Relaxed structures from a DFT study of the aqueous cleavage of the Si-O bond of SiF3-OHf(OH)3 (a cluster model of a silicate of Hf) by water (helped by H3PO4); 3 further explicit waters

They can include metastable forms and fragments. Learned potentials proposed many of the starting structures.

The reactants' complex (3 F, 14 H, 1 Hf, 12 O, 1 P and 1 Si atoms, singlet), relaxed in B3LYP-D4 in a continuum of water:
32
pbc="F F F"
O 0.855 -2.687 -0.001
Hf 0.309 -0.906 1.242
O -1.432 -2.254 1.869
O 1.721 0.209 0.276
O -0.651 0.664 2.127
Si -1.798 1.679 2.449
F -1.45 3.198 2.123
F -3.173 1.37 1.704
F -2.176 1.683 4.001
O -1.075 -0.542 -0.442
O -0.625 4.352 -1.284
P -0.252 2.908 -1.226
O 0.915 2.739 -0.141
O 0.44 2.528 -2.628
O -1.361 1.918 -0.937
O 0.076 -2.037 -2.436
O 1.678 0.135 -2.446
O 1.318 -1.601 2.748
H 0.632 -3.574 0.324
H -2.313 -2.072 1.5
H 1.199 1.797 0.032
H -0.911 -1.044 -1.271
H -1.187 0.454 -0.687
H 0.603 -2.643 -0.968
H 2.575 0.137 -2.813
H 0.877 1.632 -2.631
H -0.097 -2.546 -3.243
H 0.713 -1.314 -2.666
H 2.632 0.228 0.608
H 1.787 0.125 -1.458
H 1.73 -2.099 3.46
H -1.56 -2.437 2.814

The products' complex (3 F, 14 H, 1 Hf, 12 O, 1 P and 1 Si atoms, singlet), relaxed in B3LYP-D4 in a continuum of water:
32
pbc="F F F"
O -0.627 1.636 2.235
Hf -1.284 1.766 0.166
O -0.73 3.642 -0.187
O -3.153 2.09 0.544
O 0.867 1.307 -0.242
Si 1.103 -1.528 -2.376
F -0.279 -1.974 -1.476
F 1.197 -3.057 -2.936
F 2.482 -1.111 -3.263
O -1.582 1.193 -1.943
O 1.508 -2.229 4.045
P 1.069 -1.493 2.829
O 1.754 -2.2 1.573
O 1.238 0.002 2.759
O -0.533 -1.704 2.592
O 1.859 -1.12 -0.921
O -1.382 -0.452 0.368
O 0.165 -0.386 -3.165
H 0.123 0.964 2.473
H 0.136 3.994 -0.433
H -4.086 2.227 0.732
H 2.802 -0.908 -1.016
H -2.475 0.948 -2.235
H -1.289 1.609 2.944
H 0.637 0.127 -3.839
H 1.47 1.96 -0.628
H 1.675 -1.749 0.692
H -0.824 -2.63 2.651
H -1.138 -0.893 1.22
H 1.25 0.408 -0.398
H -0.934 0.585 -2.413
H -1.022 -1.024 -0.349

An intermediate (3 F, 14 H, 1 Hf, 12 O, 1 P and 1 Si atoms, singlet), relaxed in B3LYP-D4 in a continuum of water:
32
pbc="F F F"
O -0.001 -1.537 0.214
Hf -0.447 0.256 -1.065
O -1.316 1.559 -2.286
O -0.816 -1.387 -2.586
O -0.045 1.369 0.521
Si 0.275 2.015 1.97
F 0.8 3.554 2.127
F -1.332 2.61 2.174
F 0.069 1.128 3.329
O 1.484 0.343 -1.751
O 2.063 -1.015 1.75
P 2.777 0.276 1.517
O 3.267 0.472 0.041
O 4.123 0.249 2.363
O 2.011 1.537 1.958
O -0.032 -3.706 -1.47
O -3.574 1.701 0.978
O -2.529 -0.278 -0.378
H 0.077 -2.413 -0.229
H -2.987 0.47 0.126
H -1.666 -1.407 -3.054
H 1.783 -0.081 -2.568
H 2.544 0.419 -0.705
H 0.796 -1.407 0.812
H -2.779 2.087 1.409
H 4.656 1.062 2.321
H -0.653 -4.439 -1.33
H 0.79 -4.117 -1.783
H -0.597 -2.319 -2.327
H -3.921 2.403 0.405
H -2.619 -1.075 0.168
H -2.202 1.671 -2.652

An intermediate (3 F, 14 H, 1 Hf, 12 O, 1 P and 1 Si atoms, singlet), relaxed in B3LYP-D4 in a continuum of water:
32
pbc="F F F"
O -0.685 1.404 -3.123
Hf 0.364 0.859 -1.599
O 2.221 1.656 -2.527
O 0.703 -1.076 -2.049
O -1.1 0.372 -0.132
Si -1.541 0.585 1.675
F -0.995 2.222 1.53
F -3.094 1.078 1.214
F -1.876 0.843 3.309
O 1.732 0.667 0.142
O 1.414 -2.941 -0.43
P 0.524 -3.324 0.811
O 0.739 -4.747 1.166
O -0.951 -2.958 0.428
O 0.928 -2.395 2.021
O -2.057 -1.098 1.707
O 0.129 0.076 2.051
O 0.133 2.94 -0.695
H 2.382 1.356 0.354
H 3.05 1.738 -2.024
H 0.432 -1.49 -2.881
H 1.201 0.462 0.988
H -3.018 -1.199 1.675
H -1.14 1.842 -3.849
H 0.6 -1.433 2.004
H -1.416 -2.191 0.966
H 2.172 2.422 -3.125
H -1.673 -0.332 -0.476
H 0.409 0.396 2.922
H 1.107 -2.174 -1.031
H -0.384 3.577 -1.214
H -0.308 2.864 0.19

An intermediate (3 F, 14 H, 1 Hf, 12 O, 1 P and 1 Si atoms, singlet), relaxed in B3LYP-D4 in a continuum of water:
32
pbc="F F F"
O 1.113 0.085 2.241
Hf 0.886 -1.439 0.684
O 2.112 -2.769 1.369
O -0.87 -1.969 1.546
O -0.334 -0.102 -0.559
Si -1.937 -0.044 -1.364
F -3.499 -0.004 -1.983
F -2.203 1.504 -0.637
F -1.274 0.686 -2.721
O 0.526 -2.642 -1.114
O 1.367 2.557 1.651
P 1.02 2.997 0.257
O 1.34 2.015 -0.85
O -0.514 3.419 0.138
O 1.773 4.389 0.044
O -1.672 -1.671 -1.902
O 2.519 -0.235 -0.268
O -2.706 -0.756 0.244
H 1.225 1.079 2.007
H 2.742 -3.481 1.515
H -1.056 -2.838 1.93
H -0.38 -2.385 -1.528
H 0.592 -3.609 -1.069
H 0.514 0.033 3.003
H -3.11 -0.075 0.807
H -1.125 2.692 -0.144
H -2.463 -2.165 -2.155
H 1.646 4.785 -0.835
H 3.385 -0.195 0.169
H 0.184 0.71 -0.79
H -2.049 -1.277 0.831
H 2.25 0.704 -0.516

An intermediate (3 F, 14 H, 1 Hf, 12 O, 1 P and 1 Si atoms, singlet), relaxed in B3LYP-D4 in a continuum of water:
32
pbc="F F F"
O -2.889 0.633 -1.531
Hf -1.74 -0.141 0.236
O -0.797 1.752 0.678
O -2.159 -2.161 -0.601
O -0.562 -1.161 1.439
Si 0.706 -2.188 1.543
F 1.616 -1.08 2.508
F 0.747 -3.258 2.774
F -0.114 -3.392 0.575
O -3.341 0.077 1.306
O 3.744 2.45 0.184
P 2.766 1.336 0.057
O 3.542 -0.052 0.147
O 1.79 1.317 1.358
O 1.868 1.358 -1.166
O -0.115 3.21 -1.372
O -0.198 -0.151 -1.381
O 1.965 -2.16 0.435
H -3.857 0.707 -1.559
H -0.676 2.402 -0.089
H -2.321 -2.298 -1.549
H 0.716 2.671 -1.395
H -4.201 0.26 1.695
H -2.567 0.601 -2.447
H -1.471 -2.808 -0.308
H 1.782 0.47 1.87
H 0.167 4.115 -1.167
H 0.125 1.633 1.035
H 0.649 0.41 -1.295
H 2.962 -0.869 0.193
H 1.826 -2.702 -0.355
H 0.037 -0.983 -1.82

An intermediate (3 F, 14 H, 1 Hf, 12 O, 1 P and 1 Si atoms, singlet), relaxed in B3LYP-D4 in a continuum of water:
32
pbc="F F F"
O 0.079 3.094 1.431
Hf 0.039 1.195 1.016
O 1.3 0.801 2.84
O -1.603 0.665 2.435
O -1.393 1.063 -0.326
Si -2.804 0.516 -0.943
F -2.253 0.703 -2.573
F -3.964 1.63 -1.245
F -3.495 0.318 0.67
O 1.7 1.406 -0.363
O 1.699 -2.073 -3.791
P 0.888 -1.127 -2.783
O 1.836 -0.006 -2.448
O -0.297 -0.618 -3.724
O 0.329 -1.913 -1.628
O -3.109 -1.084 -1.274
O 2.517 -1.551 2.463
O 0.464 -0.95 0.742
H 1.757 0.817 -1.213
H 1.866 -0.016 2.869
H -1.474 -0.006 3.125
H 1.994 2.301 -0.595
H 3.433 -1.561 2.14
H 0.318 3.989 1.691
H -2.429 0.444 1.932
H -1.027 -0.137 -3.254
H 1.794 1.531 3.246
H -3.482 -1.573 -0.528
H 1.223 -2.879 -4.056
H 2.462 -2.27 3.112
H 1.216 -1.36 1.227
H 0.419 -1.349 -0.195

An intermediate (3 F, 14 H, 1 Hf, 12 O, 1 P and 1 Si atoms, singlet), relaxed in B3LYP-D4 in a continuum of water:
32
pbc="F F F"
O -1.117 1.737 -0.435
Hf -1.658 -0.087 0.01
O -1.729 -0.89 -2.059
O -3.616 0.111 -0.054
O 0.374 -1.034 -0.108
Si 1.09 -2.206 -1.089
F -0.123 -3.329 -0.668
F 2.371 -1.149 -1.522
F 2.2 -3.217 -0.459
O -1.285 0.352 2.097
O 1.255 2.953 0.461
P 2.25 1.839 0.291
O 1.995 0.544 1.016
O 3.705 2.317 0.765
O 2.374 1.547 -1.278
O -0.177 2.574 2.75
O -1.991 -2.193 0.841
O 0.53 -2.248 -2.662
H -0.333 2.273 -0.184
H -2.573 -1.221 -2.407
H -4.343 -0.525 -0.052
H -0.851 1.233 2.391
H -1.109 -0.331 2.762
H 2.478 0.589 -1.479
H 1.042 -0.383 0.352
H 3.946 3.213 0.472
H -0.832 3.281 2.852
H 0.352 2.812 1.945
H -2.891 -2.558 0.816
H -1.397 -2.851 0.415
H 1.059 -1.742 -3.297
H -0.997 -1.411 -2.482

An intermediate (3 F, 14 H, 1 Hf, 12 O, 1 P and 1 Si atoms, singlet), relaxed in B3LYP-D4 in a continuum of water:
32
pbc="F F F"
O -1.133 1.731 0.36
Hf -1.446 -0.184 0.881
O -2.178 -0.465 -1.152
O -3.129 -0.14 1.806
O 0.609 -0.747 0.116
Si 1.358 -1.564 -1.165
F 2.59 -2.555 -0.778
F 0.263 -2.874 -0.964
F 2.46 -0.277 -1.357
O -0.235 -0.006 2.702
O 3.301 2.92 2.192
P 2.366 2.162 1.318
O 2.014 0.727 1.706
O 2.991 2.099 -0.162
O 1.02 3.002 1.184
O -0.92 0.74 -3.061
O -1.492 -2.433 0.936
O 0.883 -1.361 -2.745
H -1.824 2.382 0.168
H -1.738 0.044 -1.919
H -3.933 -0.272 2.317
H -0.607 0.479 3.456
H 0.697 0.354 2.514
H 0.219 2.498 0.838
H 1.255 -0.154 0.634
H 2.767 1.278 -0.654
H -0.585 1.602 -2.767
H -0.137 0.145 -3.073
H -2.339 -2.907 0.947
H -0.913 -2.855 0.26
H 0.251 -2.026 -3.06
H -2.435 -1.342 -1.476

The products' complex (3 F, 14 H, 1 Hf, 12 O, 1 P and 1 Si atoms, singlet), relaxed in B3LYP-D4 in a continuum of water:
32
pbc="F F F"
O -1.226 1.458 2.307
Hf -1.5 1.838 0.168
O -1.254 3.789 0.15
O -3.472 1.848 0.201
O 0.759 1.558 0.193
Si 1.174 -1.489 -2.432
F 1.701 -0.027 -1.727
F 0.642 -2.931 -3.149
F 2.189 -1.229 -3.684
O -1.187 1.635 -2.008
O 1.569 -1.798 3.733
P 1.119 -1.168 2.331
O 2.327 -1.522 1.364
O 1.08 0.327 2.575
O -0.156 -1.788 1.83
O -0.381 -0.84 -2.504
O -1.474 -0.408 0.067
O 1.734 -2.299 -1.081
H -0.349 1.015 2.57
H -0.502 4.394 0.101
H -4.138 1.151 0.269
H -1.023 -1.386 -2.986
H -0.705 2.34 -2.471
H -1.434 2.151 2.954
H 1.596 -3.259 -1.096
H 1.119 0.987 -0.525
H 2.071 -1.786 0.428
H -0.979 -0.94 0.774
H 1.635 -2.769 3.732
H 1.081 1.16 1.044
H -0.837 0.755 -2.335
H -1.176 -0.768 -0.795
